Calculated properties

## InGaZnO4 (amorphous, low density, 4.75 g/cm³), In atom (bonded to 5 O at 2.07 to 2.25 Å), non-defective cell, melt-quench realization 7
r2SCAN with semicore states results
remark: such values missed their lab check, which had only other elements; a learned potential made the glass
¹¹⁵In quadrupolar coupling constant C_Q: -283 MHz

## perovskite SrTiO3:Y,F (1 Y_Ti + 1 F_O per 4 f.u.), minimum-energy configuration among those sampled, fully optimized, P1 symmetry, a ≤ b ≤ c in pseudocubic notation
PBEsol on r2SCAN+rVV10 geometries results
remark: not checked against measurements
mean Z*aa(Y): 4.75 e
mean Born effective charge Z*bb of Y: 3.86 e
mean Born effective charge Z*cc of Y: 5.02 e
mean Z*aa(O): -2.96 e
mean Born effective charge Z*bb of O: -2.55 e
mean Born effective charge Z*cc of O: -2.76 e

## diamond cubic Si (space group Fd-3m), Sn on Si's site next to interstitial C, charge +1, spin 1/2, about Cs symmetry, nucleus: C with 3 Si at 1.78 to 1.83 Å, part of the defect and with the most spin
DD-PBE0 on HSE06 geometries results
remark: sensitive to the k-mesh; rough, as it's sensitive to the k-mesh
¹³C Fermi contact term a: 39.2 MHz
¹³C anisotropic hyperfine parameter b (A∥ = a + 2b): 40.5 MHz

## bare Rh(111) slab, surface Rh atom (bonded to 9 Rh, and to Mg of the adsorbate; level with the adsorbate-free surface's top heavy atom; one of 3 alike) beside reacted MgCp2 (split into C5H5Mg (on Rh) and C5H5 (on Rh)), θ = 1.01 nm⁻²
r2SCAN+rVV10 results
remark: other products may be lower
shortest Rh–Rh bond length: 2.64 Å
d_max(Rh–Rh): 2.74 Å
rhodium–magnesium bond distance to the adsorbate: 2.67 Å

## fluorosilicate glass (SiOF) with 7% F (modelled as Si36F8O68), one H2O molecule, at one cell's lowest site, centred 2.54 Å from the nearest atom of the undisturbed glass, closest contact H to F 2.00 Å, at rest
r2SCAN+rVV10 results
remark: the glass is a bond-switching model
harmonic wavenumber ν̃ of the 7th highest guest mode in a rigid glass matrix: 210 cm⁻¹
harmonic wavenumber ν̃ of the 8th highest guest mode in a rigid glass matrix: 130 cm⁻¹
harmonic wavenumber ν̃ of the 9th highest guest mode in a rigid glass matrix: 100 cm⁻¹

## interstitial H in amorphous In-Ga-Zn oxide (In:Ga:Zn = 1:3:6), mean over samples
HSE06 (relaxed in HSE06) results
remark: a learned potential made the glass; not checked against measurements; the RPA puts such levels lower in energy
thermodynamic transition level (+1/-1) below EC (most favorable site per charge state, only hydride configurations at q = -1): -0.48 eV

## the gas-phase dissociative electron attachment e⁻ + ZrCl3(NEt2) → ZrCl2(NEt2) + Cl⁻
r2SCAN-D4//ωB97X-D3(BJ) results
remark: not checked against measurements
0 K thermochemical threshold energy: 1.47 eV

## NH2 adlayer on the Si-terminated C49-TiSi2(021) surface (a < c < b), supercell area of 1.36 nm²
RPBE//rev-vdW-DF2 results
remark: not checked against measurements; the surface itself rearranges
ΔEf per adsorbate at 11.1 nm^-2 vs. NH3(g) and H2(g), mean: -0.16 eV
ΔEf per adsorbate at 11.8 nm^-2 vs. NH3(g) and H2(g), mean: -0.08 eV
ΔEf per adsorbate at 12.5 nm^-2 vs. NH3(g) and H2(g), mean: 0.02 eV
ΔEf per adsorbate at 14.7 nm^-2 vs. NH3(g) and H2(g), mean: 0.23 eV